* trigonal ZrWS2Te2 (space group P3m1): r2SCAN+rVV10 DOS near EF (about ±0.2 eV) 0.302 states/eV per atom
* rhombohedral PtPbF6 (space group R-3): DFT (r2SCAN) volume per atom 15.8 Å³ per atom
* Al4SeS3 (space group Cm), on the lattice of Ga4SeS3: rVV10 lowest optical phonon frequency at Γ (imaginary shown as negative) 79.02 cm-1
* cubic HfCo2Ga (space group Fm-3m), uniaxial [111] strain of -2%: DFT (r2SCAN) lattice constant a 5.969 Å, crystallographic density Dx 11.44 g/cc, mean NN distance 2.535 Å, shortest center-to-vertex distance in the Co coordination polyhedron 2.529 Å, distance from cobalt to the furthest atom in its first coordination sphere 2.603 Å, average strain perpendicular to the loading direction 0.524 %; vs experimental value: unstrained HfCo2Ga (Fm-3m): a = 6.032 Å (298 K)